DFT results

ordered MgHf<sub>0.5</sub>Ti<sub>0.5</sub>N<sub>2</sub> (C2/c, no. 15) / an optimally tuned hybrid (PBE-based) / tuned share of exact exchange at short range 16.5 % / spread of the Wannier function that it's tuned on 1.72 Å²
CdSc<sub>2</sub>SeS<sub>3</sub> (R-3m, no. 166) / an optimally tuned hybrid (PBE-based) / tuned share of exact exchange at short range 34.9 % / spread of the Wannier function that it's tuned on 2.45 Å²
NbXeF<sub>7</sub> (P2<sub>1</sub>/c, no. 14) / an optimally tuned hybrid (PBE-based) / tuned share of exact exchange at short range 62.2 % / spread of the Wannier function that it's tuned on 3.30 Å²
PdGaF7 (P-1) / an optimally tuned hybrid (PBE-based) / tuned share of exact exchange at short range 42.3 % / spread of the Wannier function that it's tuned on 0.58 Å²
Mg4CdS5 (I-4) / an optimally tuned hybrid (PBE-based) / tuned share of exact exchange at short range 36.4 % / spread of the Wannier function that it's tuned on 2.36 Å²
Ag<sub>2</sub>Hg<sub>2</sub>SiS<sub>5</sub> (C2, no. 5) / an optimally tuned hybrid (PBE-based) / tuned share of exact exchange at short range 24.2 % / spread of the Wannier function that it's tuned on 2.17 Å²
Ca<sub>3</sub>BiI<sub>3</sub> (P2<sub>1</sub>/m, no. 11) / an optimally tuned hybrid (PBE-based) / tuned share of exact exchange at short range 35.2 % / spread of the Wannier function that it's tuned on 6.18 Å²
ThTaN<sub>3</sub> (Pnma, no. 62) / an optimally tuned hybrid (PBE-based) / tuned share of exact exchange at short range 13.3 % / spread of the Wannier function that it's tuned on 2.27 Å²
chalcopyrite copper aluminium disulphide (I-42d, no. 122) / an optimally tuned hybrid (PBE-based) / tuned share of exact exchange at short range 25.9 % / spread of the Wannier function that it's tuned on 3.14 Å²
K<sub>2</sub>VSbSe<sub>2</sub>S<sub>3</sub> (Pm, no. 6) / an optimally tuned hybrid (PBE-based) / tuned share of exact exchange at short range 36.5 % / spread of the Wannier function that it's tuned on 2.43 Å²
Li3AgAu2Ga6O12 (P-31m) / an optimally tuned hybrid (PBE-based) / tuned share of exact exchange at short range 27.4 % / spread of the Wannier function that it's tuned on 1.31 Å²
delafossite CuAlO2 (R-3m) / an optimally tuned hybrid (PBE-based) / tuned share of exact exchange at short range 26.0 % / spread of the Wannier function that it's tuned on 0.90 Å²
Ba<sub>5</sub>Sb<sub>2</sub>O<sub>2</sub> (Amm2, no. 38) / an optimally tuned hybrid (PBE-based) / tuned share of exact exchange at short range 26.5 % / spread of the Wannier function that it's tuned on 4.98 Å²
Cs2ZnTe2 (Ibam) / an optimally tuned hybrid (PBE-based) / tuned share of exact exchange at short range 39.6 % / spread of the Wannier function that it's tuned on 3.36 Å²
bismuth platinate pyrochlore / an optimally tuned hybrid (PBE-based) / tuned share of exact exchange at short range 16.5 % / spread of the Wannier function that it's tuned on 1.60 Å²
Ca<sub>17</sub>PbO<sub>18</sub> (P4/mmm, no. 123) / an optimally tuned hybrid (PBE-based) / tuned share of exact exchange at short range 21.3 % / spread of the Wannier function that it's tuned on 2.61 Å²